First-principles data

GGA-PBEsol run on TiNb2N3 (#12), under biaxial strain of +1% in the (001) plane finished: first-shell Ti bond distance (max.) = 2.133 Å, out-of-plane strain normal to (001) = -0.773 %
GGA-PBEsol run on Ti3VSi8 (#21), under biaxial strain of -1% in the (001) plane finished: first-shell Ti bond distance (max.) = 2.719 Å, out-of-plane strain normal to (001) = 0.345 %
r²SCAN run on Ti3W3Ir2 (Pmm2), +1.2% biaxial strain in the (001) plane finished: first-shell Ti bond distance (max.) = 3.121 Å, out-of-plane strain normal to (001) = -0.690 %
GGA-PBE run on Ti4TaGa4Al (#12), -1% axial strain in the [001] direction finished: first-shell Ti bond distance (max.) = 2.864 Å, average transverse strain = 0.309 %
GGA-PBE run on ordered Hf0.25Ti0.75O2 (#10), under biaxial strain of -1.2% in the (001) plane finished: first-shell Ti bond distance (max.) = 1.993 Å, out-of-plane strain normal to (001) = 1.452 %
GGA-PBEsol run on TiSi (#65), under biaxial strain of +1.5% in the (010) plane finished: first-shell Ti bond distance (max.) = 2.782 Å, out-of-plane strain normal to (010) = -2.185 %
GGA-PBEsol run on TiMoSi4 (F222) finished: first-shell Ti bond distance (max.) = 3.174 Å
r²SCAN run on HfTaTi2O8 (#47) finished: first-shell Ti bond distance (max.) = 2.042 Å
GGA-PBE run on ordered Hf0.25Ti0.75Si (#6), under biaxial strain of +0.75% in the (001) plane finished: first-shell Ti bond distance (max.) = 2.839 Å, out-of-plane strain normal to (001) = -0.635 %
GGA-PBE run on TiMo (Cmmm), at 16 GPa finished: first-shell Ti bond distance (max.) = 3.095 Å, relative change in volume ΔV/V_0 = -7.520 %
GGA-PBE run on SrPbTi2O6 (#25), P = 16 GPa finished: first-shell Ti bond distance (max.) = 1.941 Å, relative change in volume ΔV/V_0 = -17.52 %
GGA-PBEsol run on BaSrTi2O6 (#6), under biaxial strain of -0.8% in the (100) plane finished: first-shell Ti bond distance (max.) = 2.157 Å, out-of-plane strain normal to (100) = 1.194 %
GGA-PBEsol run on Na2TiO3 (#15), +0.5% axial strain in the [001] direction finished: first-shell Ti bond distance (max.) = 2.012 Å, average transverse strain = -0.058 %
GGA-PBE run on MgLa2TiO6 (#14), under biaxial strain of +1.5% in the (001) plane finished: first-shell Ti bond distance (max.) = 2.012 Å, out-of-plane strain normal to (001) = -1.117 %
GGA-PBE run on ordered Hf0.5Ti0.5O2 (#11), under biaxial strain of -2.4% in the (010) plane finished: first-shell Ti bond distance (max.) = 1.979 Å, out-of-plane strain normal to (010) = 1.322 %
GGA-PBE run on Ti3VO8 (#8), under biaxial strain of -0.5% in the (001) plane finished: first-shell Ti bond distance (max.) = 2.100 Å, out-of-plane strain normal to (001) = 0.459 %